the gas-phase ligand exchange ZrF4 + Al(CH3)2Cl → ZrClF3 + Al(CH3)2F by collision-limit rate theory on ωB97M-V//ωB97X-D3(BJ) (remark: not checked against measurements; no saddle was found, and the real rate may be far lower; the pair may be trapped as a complex) -> log10 of an upper limit on the reaction probability per collision at 100 °C in the high-pressure limit -0.1, log10 of an upper limit on the reaction probability per collision at 200 °C in the high-pressure limit -0.1, log10 of an upper limit on the reaction probability per collision at 300 °C in the high-pressure limit -0.1, log10 of an upper limit on the reaction probability per collision at 400 °C in the high-pressure limit -0.1
the gas-phase ligand exchange Ti(N(CH3)2)4 + AlH(CH3)2 → TiH(N(CH3)2)3 + Al(N(CH3)2)(CH3)2 by collision-limit rate theory on ωB97M-V//ωB97X-D3(BJ) (remark: not checked against measurements; no saddle was found, and the real rate may be far lower) -> log10 of an upper limit on the reaction probability per collision at 100 °C in the high-pressure limit -0.2, log10 of an upper limit on the reaction probability per collision at 200 °C in the high-pressure limit -0.2, log10 of an upper limit on the reaction probability per collision at 300 °C in the high-pressure limit -0.2, log10 of an upper limit on the reaction probability per collision at 400 °C in the high-pressure limit -0.2
gas-phase ligand exchange between ZrF4 and BH3 to form ZrHF3 and BH2F by collision-limit rate theory on ωB97M-V//ωB97X-D3(BJ) (remark: not checked against measurements; no saddle was found, and the real rate may be far lower) -> log10 of an upper limit on the reaction probability per collision at 100 °C in the high-pressure limit -8.4, log10 of an upper limit on the reaction probability per collision at 200 °C in the high-pressure limit -6.4, log10 of an upper limit on the reaction probability per collision at 300 °C in the high-pressure limit -5.1, log10 of an upper limit on the reaction probability per collision at 400 °C in the high-pressure limit -4.2
gas-phase ligand exchange between TaF5 and Al(CH3)2Cl to form TaClF4 and Al(CH3)2F by collision-limit rate theory on ωB97M-V//ωB97X-D3(BJ) (remark: not checked against measurements; no saddle was found, and the real rate may be far lower; the pair may be trapped as a complex) -> log10 of an upper limit on the reaction probability per collision at 100 °C in the high-pressure limit -0.8, log10 of an upper limit on the reaction probability per collision at 200 °C in the high-pressure limit -0.6, log10 of an upper limit on the reaction probability per collision at 300 °C in the high-pressure limit -0.5, log10 of an upper limit on the reaction probability per collision at 400 °C in the high-pressure limit -0.4
the gas-phase ligand exchange TiBr4 + AlI3 → TiBr3I + AlBrI2 by collision-limit rate theory on ωB97M-V//ωB97X-D3(BJ) (remark: not checked against measurements; no saddle was found, and the real rate may be far lower) -> log10 of an upper limit on the reaction probability per collision at 100 °C in the high-pressure limit -0.1, log10 of an upper limit on the reaction probability per collision at 200 °C in the high-pressure limit -0.1, log10 of an upper limit on the reaction probability per collision at 300 °C in the high-pressure limit -0.1, log10 of an upper limit on the reaction probability per collision at 400 °C in the high-pressure limit -0.1
the gas-phase ligand exchange HfF4 + AlH(CH3)2 → HfHF3 + Al(CH3)2F by collision-limit rate theory on ωB97M-V//ωB97X-D3(BJ) (remark: not checked against measurements; no saddle was found, and the real rate may be far lower; one step's saddle wasn't found in DFT; the pair may be trapped as a complex) -> log10 of an upper limit on the reaction probability per collision at 100 °C in the high-pressure limit -1.6, log10 of an upper limit on the reaction probability per collision at 200 °C in the high-pressure limit -1.1, log10 of an upper limit on the reaction probability per collision at 300 °C in the high-pressure limit -0.9, log10 of an upper limit on the reaction probability per collision at 400 °C in the high-pressure limit -0.7